Relaxed structures from a DFT study of SiH3CH3 adsorbed on Ni-terminated δ-Ni2Si(100) (axes b < a < c) precovered with 22.9 Ni per nm²

They can include metastable forms and reference structures, such as a clean host or a free molecule. Learned potentials proposed many of the starting structures, and made any amorphous part.

A slab (CH6Ni72Si25, net moment 9.1 μB), relaxed in rev-vdW-DF2 with the first 32 atoms held:
104
Lattice="10.2355 0 0 -0.551 10.2207 0 0 0 27.5" pbc="T T F"
Ni 0.311 1.679 6
Ni 7.85 4.234 6
Ni 5.154 6.789 6
Ni 2.457 9.344 6
Ni 4.737 0.949 6.646
Ni 2.041 3.504 6.646
Ni 9.58 6.059 6.646
Ni 6.883 8.614 6.646
Si 9.008 0.055 6.872
Si 6.311 2.61 6.872
Si 3.615 5.165 6.872
Si 0.918 7.72 6.872
Si 2.542 1.332 7.232
Si -0.155 3.887 7.232
Si 7.384 6.443 7.232
Si 4.687 8.998 7.232
Ni 8.507 2.226 7.459
Ni 5.81 4.782 7.459
Ni 3.114 7.337 7.459
Ni 0.417 9.892 7.459
Ni 6.777 0.401 8.104
Ni 4.081 2.956 8.104
Ni 1.384 5.511 8.104
Ni 8.923 8.067 8.104
Ni 0.762 2.154 8.508
Ni 8.3 4.709 8.508
Ni 5.604 7.264 8.508
Ni 2.907 9.819 8.508
Ni 9.268 0.329 9.154
Ni 6.571 2.884 9.154
Ni 3.874 5.439 9.154
Ni 1.178 7.994 9.154
Si 4.981 1.201 9.36
Si 2.28 3.761 9.36
Si 9.826 6.314 9.362
Si 7.124 8.874 9.362
Si 8.764 2.502 9.75
Si 6.072 5.058 9.723
Si 0.673 10.162 9.738
Si 3.375 7.609 9.75
Ni 2.789 1.593 10.018
Ni 0.086 4.143 10.04
Ni 7.636 6.709 10.016
Ni 4.93 9.252 10.04
Ni 7.223 0.867 10.539
Ni 4.527 3.427 10.539
Ni 1.825 5.982 10.538
Ni 9.368 8.537 10.56
Ni 0.346 1.695 10.98
Ni 7.852 4.282 10.986
Ni 5.202 6.793 10.986
Ni 2.471 9.381 10.98
Ni 4.723 0.939 11.64
Ni 2.032 3.489 11.64
Ni 9.574 6.042 11.643
Ni 6.865 8.608 11.643
Si 6.309 2.618 11.846
Si 3.623 5.163 11.845
Si 9.007 0.059 11.88
Si 0.922 7.72 11.879
Ni 8.546 2.282 12.308
Ni 3.167 7.379 12.305
Si 2.581 1.374 12.426
Ni 5.832 4.805 12.406
Si 7.422 6.482 12.415
Ni 0.432 9.909 12.359
Si -0.082 3.955 12.478
Si 4.75 9.074 12.481
Ni 6.89 0.533 12.949
Ni 1.51 5.632 12.947
Ni 4.171 3.052 12.975
Ni 8.99 8.14 12.973
Ni 0.572 1.957 13.495
Ni 8.131 4.532 13.503
Ni 5.436 7.086 13.505
Ni 2.719 9.62 13.494
Ni 9.193 0.251 14.135
Ni 6.467 2.812 14.082
Ni 3.81 5.331 14.081
Ni 1.101 7.919 14.134
Ni 4.898 1.086 14.246
Ni 2.17 3.673 14.246
Ni 9.768 6.217 14.277
Ni 7.028 8.813 14.28
Ni 2.706 1.507 14.721
Ni 8.664 2.42 14.768
Ni -0.007 4.047 14.788
Ni 7.595 6.667 14.761
Ni 3.295 7.505 14.762
Ni 4.836 9.154 14.791
Ni 0.603 10.09 14.814
Ni 6.014 4.993 14.891
Ni 7.051 0.726 15.277
Ni 4.329 3.219 15.327
Ni 1.691 5.806 15.273
Ni 9.229 8.392 15.287
H 6.815 5.796 15.954
H 4.245 3.127 16.904
Si 5.386 4.373 16.942
H 3.739 6.175 17.434
H 6.478 3.725 17.737
C 4.557 5.692 17.992
H 5.286 6.467 18.273
H 4.146 5.246 18.911

A slab (CH6Ni72Si25, net moment 8.3 μB), relaxed in rev-vdW-DF2 with the first 32 atoms held:
104
Lattice="10.2355 0 0 -0.551 10.2207 0 0 0 27.5" pbc="T T F"
Ni 0.311 1.679 6
Ni 7.85 4.234 6
Ni 5.154 6.789 6
Ni 2.457 9.344 6
Ni 4.737 0.949 6.646
Ni 2.041 3.504 6.646
Ni 9.58 6.059 6.646
Ni 6.883 8.614 6.646
Si 9.008 0.055 6.872
Si 6.311 2.61 6.872
Si 3.615 5.165 6.872
Si 0.918 7.72 6.872
Si 2.542 1.332 7.232
Si -0.155 3.887 7.232
Si 7.384 6.443 7.232
Si 4.687 8.998 7.232
Ni 8.507 2.226 7.459
Ni 5.81 4.782 7.459
Ni 3.114 7.337 7.459
Ni 0.417 9.892 7.459
Ni 6.777 0.401 8.104
Ni 4.081 2.956 8.104
Ni 1.384 5.511 8.104
Ni 8.923 8.067 8.104
Ni 0.762 2.154 8.508
Ni 8.3 4.709 8.508
Ni 5.604 7.264 8.508
Ni 2.907 9.819 8.508
Ni 9.268 0.329 9.154
Ni 6.571 2.884 9.154
Ni 3.874 5.439 9.154
Ni 1.178 7.994 9.154
Si 4.978 1.205 9.361
Si 2.287 3.763 9.374
Si 9.821 6.313 9.361
Si 7.121 8.866 9.364
Si 8.766 2.499 9.744
Si 6.069 5.049 9.748
Si 3.368 7.61 9.747
Si 0.678 10.165 9.743
Ni 2.792 1.596 10.028
Ni 0.095 4.15 10.029
Ni 7.626 6.695 10.037
Ni 4.927 9.255 10.035
Ni 7.193 0.884 10.532
Ni 9.379 8.512 10.524
Ni 4.53 3.425 10.555
Ni 1.83 5.981 10.552
Ni 0.356 1.722 10.97
Ni 7.886 4.252 10.982
Ni 5.176 6.814 10.972
Ni 2.48 9.384 10.985
Ni 4.734 0.943 11.646
Ni 9.568 6.05 11.644
Ni 6.857 8.591 11.639
Si 9.002 0.048 11.737
Ni 2.037 3.495 11.662
Si 6.325 2.615 11.912
Si 3.62 5.172 11.889
Si 0.921 7.731 11.886
Ni 8.555 2.241 12.325
Ni 5.852 4.821 12.319
Ni 3.146 7.38 12.319
Ni 0.435 9.941 12.329
Si 2.611 1.386 12.456
Si -0.109 3.95 12.454
Si 7.444 6.504 12.486
Si 4.739 9.065 12.482
Ni 9.031 8.178 12.947
Ni 6.882 0.515 12.964
Ni 4.199 3.07 12.977
Ni 1.481 5.628 12.969
Ni 0.593 1.979 13.48
Ni 8.101 4.487 13.503
Ni 5.391 7.048 13.494
Ni 2.689 9.613 13.513
Ni 9.191 0.234 13.967
Ni 3.77 5.35 14.15
Ni 1.048 7.922 14.14
Ni 6.484 2.764 14.186
Ni 7.007 8.736 14.181
Ni 4.866 1.08 14.254
Ni 2.188 3.667 14.3
Ni 9.7 6.212 14.251
Ni 2.681 1.487 14.766
Ni 8.732 2.363 14.839
Ni -0.004 4.054 14.755
Ni 5.954 4.946 14.786
Ni 7.512 6.579 14.786
Ni 3.251 7.519 14.785
Ni 4.826 9.143 14.782
Ni 0.536 10.1 14.836
Ni 4.34 3.234 15.304
Ni 1.628 5.826 15.291
Ni 9.148 8.347 15.347
Ni 7.078 0.612 15.384
H 7.279 2.281 15.637
Si 9.114 0.103 16.292
H 7.467 0.073 16.812
H 8.73 8.686 16.82
H 9.653 2.041 17.749
H 0.734 0.835 17.779
C 9.877 0.965 17.785
H 9.469 0.544 18.717

A slab (CH6Ni72Si25, net moment 7.2 μB), relaxed in rev-vdW-DF2 with the first 32 atoms held:
104
Lattice="10.2355 0 0 -0.551 10.2207 0 0 0 27.5" pbc="T T F"
Ni 0.311 1.679 6
Ni 7.85 4.234 6
Ni 5.154 6.789 6
Ni 2.457 9.344 6
Ni 4.737 0.949 6.646
Ni 2.041 3.504 6.646
Ni 9.58 6.059 6.646
Ni 6.883 8.614 6.646
Si 9.008 0.055 6.872
Si 6.311 2.61 6.872
Si 3.615 5.165 6.872
Si 0.918 7.72 6.872
Si 2.542 1.332 7.232
Si -0.155 3.887 7.232
Si 7.384 6.443 7.232
Si 4.687 8.998 7.232
Ni 8.507 2.226 7.459
Ni 5.81 4.782 7.459
Ni 3.114 7.337 7.459
Ni 0.417 9.892 7.459
Ni 6.777 0.401 8.104
Ni 4.081 2.956 8.104
Ni 1.384 5.511 8.104
Ni 8.923 8.067 8.104
Ni 0.762 2.154 8.508
Ni 8.3 4.709 8.508
Ni 5.604 7.264 8.508
Ni 2.907 9.819 8.508
Ni 9.268 0.329 9.154
Ni 6.571 2.884 9.154
Ni 3.874 5.439 9.154
Ni 1.178 7.994 9.154
Si 4.98 1.202 9.352
Si 2.278 3.752 9.354
Si 9.816 6.316 9.353
Si 7.133 8.874 9.374
Si 8.757 2.498 9.745
Si 6.074 5.058 9.744
Si 3.378 7.616 9.731
Si 0.676 10.158 9.752
Ni 2.782 1.581 10.037
Ni 0.082 4.143 10.027
Ni 7.632 6.705 10.036
Ni 4.942 9.264 10.023
Ni 4.554 3.392 10.517
Ni 1.795 6.009 10.514
Ni 7.22 0.88 10.566
Ni 9.376 8.534 10.556
Ni 0.317 1.699 10.986
Ni 7.861 4.257 10.999
Ni 5.186 6.841 10.981
Ni 2.497 9.342 10.998
Ni 4.727 0.941 11.633
Ni 2.011 3.471 11.629
Ni 9.57 6.049 11.637
Si 3.606 5.161 11.671
Ni 6.881 8.604 11.66
Si 9.01 0.054 11.896
Si 6.304 2.619 11.932
Si 0.931 7.714 11.916
Ni 0.462 9.921 12.326
Ni 8.52 2.252 12.361
Si -0.125 3.932 12.448
Ni 5.818 4.838 12.351
Ni 3.158 7.344 12.387
Si 4.724 9.051 12.424
Si 2.598 1.377 12.472
Si 7.448 6.493 12.456
Ni 4.162 3.056 12.914
Ni 1.468 5.586 12.914
Ni 6.85 0.491 12.986
Ni 9.045 8.17 12.975
Ni 0.567 1.945 13.503
Ni 8.1 4.525 13.524
Ni 5.451 7.114 13.507
Ni 2.748 9.612 13.526
Ni 3.769 5.337 13.869
Ni 9.195 0.25 14.151
Ni 4.873 1.145 14.248
Ni 6.465 2.851 14.196
Ni 2.167 3.626 14.216
Ni 1.157 7.864 14.177
Ni 9.746 6.208 14.255
Ni 7.07 8.788 14.306
Ni 2.691 1.486 14.777
Ni 8.684 2.421 14.807
Ni 0 4.052 14.755
Ni 7.561 6.619 14.76
Ni 4.896 9.23 14.783
Ni 0.601 10.056 14.777
Ni 5.9 5.085 14.921
Ni 3.424 7.452 14.992
Ni 7.079 0.735 15.302
Ni 4.277 3.333 15.311
Ni 1.755 5.719 15.306
Ni 9.234 8.358 15.296
H 5.907 3.592 15.667
H 1.895 7.346 15.669
H 4.151 8.439 15.98
Si 3.957 5.517 16.159
C 4.167 5.678 18.03
H 5.021 6.34 18.236
H 4.362 4.693 18.479
H 3.262 6.112 18.479

A slab (CH6Ni72Si25, net moment 8.7 μB), relaxed in rev-vdW-DF2 with the first 32 atoms held:
104
Lattice="10.2355 0 0 -0.551 10.2207 0 0 0 27.5" pbc="T T F"
Ni 0.311 1.679 6
Ni 7.85 4.234 6
Ni 5.154 6.789 6
Ni 2.457 9.344 6
Ni 4.737 0.949 6.646
Ni 2.041 3.504 6.646
Ni 9.58 6.059 6.646
Ni 6.883 8.614 6.646
Si 9.008 0.055 6.872
Si 6.311 2.61 6.872
Si 3.615 5.165 6.872
Si 0.918 7.72 6.872
Si 2.542 1.332 7.232
Si -0.155 3.887 7.232
Si 7.384 6.443 7.232
Si 4.687 8.998 7.232
Ni 8.507 2.226 7.459
Ni 5.81 4.782 7.459
Ni 3.114 7.337 7.459
Ni 0.417 9.892 7.459
Ni 6.777 0.401 8.104
Ni 4.081 2.956 8.104
Ni 1.384 5.511 8.104
Ni 8.923 8.067 8.104
Ni 0.762 2.154 8.508
Ni 8.3 4.709 8.508
Ni 5.604 7.264 8.508
Ni 2.907 9.819 8.508
Ni 9.268 0.329 9.154
Ni 6.571 2.884 9.154
Ni 3.874 5.439 9.154
Ni 1.178 7.994 9.154
Si 4.977 1.202 9.363
Si 2.285 3.759 9.368
Si 9.825 6.318 9.368
Si 7.125 8.871 9.368
Si 8.767 2.5 9.744
Si 6.07 5.056 9.745
Si 3.372 7.608 9.746
Si 0.674 10.165 9.747
Ni 2.785 1.59 10.037
Ni 0.095 4.15 10.026
Ni 7.632 6.705 10.028
Ni 4.933 9.255 10.034
Ni 7.227 0.865 10.528
Ni 4.519 3.43 10.527
Ni 1.827 5.982 10.55
Ni 9.368 8.534 10.549
Ni 0.331 1.715 10.977
Ni 7.884 4.267 10.972
Ni 5.185 6.814 10.978
Ni 2.484 9.37 10.974
Ni 4.722 0.935 11.642
Ni 2.031 3.488 11.651
Ni 9.568 6.048 11.652
Ni 6.868 8.602 11.651
Si 6.311 2.608 11.829
Si 9.007 0.059 11.875
Si 3.619 5.165 11.876
Si 0.921 7.724 11.886
Ni 8.532 2.264 12.342
Ni 5.849 4.811 12.334
Ni 3.15 7.371 12.324
Ni 0.451 9.933 12.317
Si 2.602 1.394 12.484
Si -0.101 3.941 12.45
Si 7.437 6.501 12.456
Si 4.742 9.059 12.476
Ni 6.883 0.508 12.957
Ni 4.187 3.074 12.957
Ni 1.486 5.615 12.966
Ni 9.024 8.177 12.966
Ni 0.566 1.953 13.498
Ni 8.121 4.519 13.493
Ni 5.413 7.059 13.498
Ni 2.701 9.603 13.496
Ni 9.155 0.246 14.121
Ni 6.485 2.791 14.058
Ni 3.797 5.324 14.124
Ni 1.088 7.898 14.146
Ni 4.858 1.079 14.184
Ni 2.198 3.648 14.263
Ni 9.73 6.22 14.298
Ni 7.019 8.778 14.265
Ni 2.684 1.486 14.787
Ni 8.676 2.412 14.806
Ni 0.005 4.049 14.755
Ni 5.985 4.957 14.797
Ni 7.534 6.609 14.761
Ni 3.286 7.502 14.786
Ni 4.835 9.152 14.778
Ni 0.57 10.071 14.78
Ni 6.988 0.763 15.334
Ni 4.424 3.18 15.335
Ni 1.678 5.788 15.285
Ni 9.182 8.376 15.286
H 7.222 0.866 16.812
Si 5.834 2.106 16.831
H 4.4 3.267 16.835
H 7.507 3.928 17.239
H 5.053 1.209 17.746
C 6.887 3.281 17.878
H 7.555 2.705 18.537
H 6.239 3.922 18.493
